Simulation summary

[r2SCAN+rVV10] ordered Mg₀.₂₅Cd₀.₇₅S(010) surface [Pmn2₁]: ionization potential = 6.45 eV
[r2SCAN+rVV10] MgO₃Sn₂(100) surface [Cmcm]: ionization potential = 4.70 eV
[DFT (r2SCAN)] Ba2Mn2Bi2O [P63/mmc], (11-20) surface: ionization potential = 3.72 eV
[r2SCAN+rVV10] P₂Te₃(010) surface [P2₁/c]: ionization potential = 4.90 eV
[DFT (r2SCAN)] Mn₃O₄Rb₂(110) surface [C2/c]: ionization potential = 1.31 eV
[DFT (r2SCAN)] Mo₃O₁₀Sr(100) surface [P2₁/c]: ionization potential = 7.75 eV
[DFT (r2SCAN)] GeMo₂O₈(010) surface [P2/c]: ionization potential = 8.90 eV
[DFT (r2SCAN)] Gd₂I₂Si(0001) surface [P3̄m1]: ionization potential = 4.88 eV
[DFT (r2SCAN)] double perovskite Ba₂O₆WZn(110) surface: ionization potential = 5.79 eV
[DFT (r2SCAN)] CdCsSmTe₃(010) surface [Cmcm] (remark: 4f levels left out): ionization potential = 3.01 eV
[r2SCAN+rVV10] calcite CCaO₃(101̄4) surface: ionization potential = 6.05 eV
[r2SCAN+U] NiO₆V₂(110) surface [C2/c]: ionization potential = 8.63 eV
[r2SCAN+rVV10] AgCsS₃Th(010) surface [Cmcm]: ionization potential = 3.29 eV
[DFT (r2SCAN)] Al2VO5 [Cmcm], (011) surface: ionization potential = 4.79 eV
[r2SCAN+rVV10] Gd₂I₂Sn(0001) surface [P3̄m1]: ionization potential = 4.38 eV
[DFT (r2SCAN)] LiBeBO3 [P21/c], (010) surface: ionization potential = 6.85 eV
[DFT (r2SCAN)] Mg₃N₄U(100) surface [I4/mmm]: ionization potential = 3.47 eV
[DFT (r2SCAN)] MnC6H2O4N2·2H2O [P-1], (100) surface: ionization potential = 4.49 eV
[r2SCAN+rVV10] CdGa₄Sb₄Se(112̄0) surface [R3m]: ionization potential = 4.92 eV
[r2SCAN+rVV10] BrSe₃Te₂(011̄) surface [P1̄]: ionization potential = 6.04 eV
[DFT (r2SCAN)] InScTe₃(001) surface [Pnma]: ionization potential = 5.18 eV
[DFT (r2SCAN)] Na2CaP4O12 [P4/nbm], (001) surface: ionization potential = 6.27 eV
[r2SCAN+rVV10] HgZn3Se4 [Pmn21], (010) surface: ionization potential = 5.82 eV
[DFT (r2SCAN)] S₂TeZn₃(010) surface [Cc]: ionization potential = 5.86 eV
[DFT (r2SCAN)] O₅SiV₂(001) surface [I4₁/amd]: ionization potential = 4.67 eV
[DFT (r2SCAN)] Hf3WN6 [Cmc21], (110) surface: ionization potential = 5.57 eV
[r2SCAN+rVV10] HfRb₂S₃(010) surface [Pnma]: ionization potential = 4.06 eV
[DFT (r2SCAN)] SiTeS [C2/m], (101) surface: ionization potential = 5.85 eV
[r2SCAN+rVV10] NOP(010) surface [Cc]: ionization potential = 8.66 eV
[r2SCAN+rVV10] AlCl₃(001) surface [C2/m]: ionization potential = 8.14 eV
[DFT (r2SCAN)] wurtzite SZn(112̄0) surface: ionization potential = 6.37 eV; vs measured: SZn (phase not stated): ionisation energy 7.6 eV
[r2SCAN+rVV10] cubic NiO(100) surface: ionization potential = 4.79 eV; vs measured: NiO (Fm-3m): ionisation energy 5.4 eV